First-principles data

Calculations on HCdOF (Pmn21) with r2SCAN-L yield a theoretical lowest direct bandgap of 2.227 eV.
With HSE06+D3, we obtain for Ga3In5Se7S (No. 156) (at 1 GPa) an a-axis length of 3.871 Å, a lattice parameter c of 32.85 Å, a mass density of 5.328 g/cm3, an average nearest-neighbor distance of 2.547 Å, a smallest first-neighbour distance of indium of 2.599 Å and a longest In–X distance (X = first-shell neighbor) of 2.767 Å.
Calculations on CdIn2Se4 (P-42m) with B3LYP yield a theoretical lowest direct bandgap of 1.883 eV. Experimentally, it has a smallest direct gap of 1.64 eV (α, optical absorption).
Calculations on FeCo (No. 164) with DFT (PBEsol) (remark: not the ground state) yield an enthalpy of formation of 0.0 eV/atom.
Calculations on HgGaAlSe3Te (P1) with DFT-LDA yield an average volume per atom of 26 Å³ per atom.
Calculations on YRbSe2 (No. 166) with HSE06 hybrid DFT (remark: doubtful: it includes the strain energy of another functional's geometry) yield an enthalpy of formation of -2.0 eV/atom.
With r2SCAN meta-GGA, we obtain for AlW4Mo5 (No. 123) a DOS near EF (about ±0.2 eV) of 0.681 states/eV per atom, a G_VRH of 114.3 GPa, a Hill-averaged Young's modulus of 298.9 GPa, an elastic tensor component C11 of 458.2 GPa, an elastic tensor component C12 of 163.8 GPa and an elastic tensor component C13 of 176.7 GPa.
With DFT-LDA, we obtain for SnCdPb2Te4 (No. 139) (remark: doubtful: it includes the strain energy of another functional's geometry) a relative energy vs. the P4mm ordering with 29% heteroatomic pairs of -0.052 meV/atom.